DFT results

r2SCAN run on PtZnSb (space group F-43m, No. 216) finished: energy of the cheapest swap of two unlike atoms = 0.83 eV
r2SCANh run on wurtsalt ZnZrN₂, elements: metals finished: energy of the cheapest swap of two unlike atoms = 1.33 eV
r2SCAN run on CuGa₅Se₈ (space group P-42m, No. 111) finished: energy of the cheapest swap of two unlike atoms = 0.03 eV
r2SCAN run on arsenopyrite-type RuSbTe (space group P21/c), elements: metals finished: energy of the cheapest swap of two unlike atoms = 0.13 eV
r2SCAN+rVV10 run on AgSbS (space group Pnma) finished: energy of the cheapest swap of two unlike atoms = 1.78 eV
r2SCAN run on ScCu6Si2 (space group P4/mmm) finished: energy of the cheapest swap of two unlike atoms = 0.44 eV
r2SCAN run on Fe₆CoGe (space group R3m, No. 160), elements: metals finished: energy of the cheapest swap of two unlike atoms = -0.16 eV
r2SCAN run on MgCu2-type ZrW₂ finished: energy of the cheapest swap of two unlike atoms = 2.59 eV
r2SCAN run on Fe₃Pd₁₃ (space group Amm2, No. 38) finished: energy of the cheapest swap of two unlike atoms = -0.14 eV
r2SCAN run on ScMn₆Ge₆ (space group P6/mmm, No. 191) finished: energy of the cheapest swap of two unlike atoms = 2.48 eV
r2SCAN run on CdZn₂S₃ (space group C222₁, No. 20), elements: metals finished: energy of the cheapest swap of two unlike atoms = -0.01 eV
r2SCAN+rVV10 run on Ca3Al2As4 (space group C2/c), elements: metals finished: energy of the cheapest swap of two unlike atoms = 2.82 eV